Computed values

formula	symmetry	functional	excess enthalpy over a mechanical mixture of P42/mnm GeO2 and P42/mnm SnO2 [meV atom⁻¹]
SnGe3O8	Immm	DFT-HSE06	42.06